amorphous gallium-zinc oxide (1:5 Ga:Zn), Zn atom (neighbours O at 1.88, 1.99 and 2.01 Å; nearest metal Ga at 2.70 Å; 1.94 Å from the defect) at an O vacancy with one H 3.4 Å away (charge 0; as H on metal; the missing O was bonded to 1 Ga and 3 Zn; the metals nearest to the vacant site are Ga at 1.6 Å, Zn at 1.9 Å, Zn at 2.4 Å, Zn at 2.5 Å and Zn at 3.3 Å) by LAK on r²SCAN geometries (remark: not checked against measurements; a learned potential made the glass; the structure isn't a minimum in HSE06; the isotropic part lacks core polarization; this form is never the stable one in HSE06) => isotropic ⁶⁷Zn hyperfine coupling 126 MHz, principal ⁶⁷Zn hyperfine value (smallest in size) 113 MHz, principal ⁶⁷Zn hyperfine value (middle in size) 117 MHz, principal ⁶⁷Zn hyperfine value (largest in size) 147 MHz
amorphous In-Ga-Zn-O (In:Ga:Zn = 1:1:4), Zn atom (neighbours O at 1.91, 2.03 and 2.04 Å; H at 1.73 Å; nearest metal In at 3.13 Å; 1.58 Å from the defect) at an O vacancy holding one H (charge 0; as H on metal; the missing O was bonded to 1 In and 2 Zn; nearest metals Zn at 1.6 Å, In at 2.1 Å, In at 2.5 Å, Ga at 3.0 Å and Zn at 3.0 Å) by LAK on r²SCAN geometries (remark: not checked against measurements; a learned potential made the glass; the isotropic part lacks core polarization; this form is never the stable one in HSE06) => isotropic ⁶⁷Zn hyperfine coupling -10.6 MHz, principal ⁶⁷Zn hyperfine value (smallest in size) -8.3 MHz, principal ⁶⁷Zn hyperfine value (middle in size) -10.5 MHz, principal ⁶⁷Zn hyperfine value (largest in size) -12.9 MHz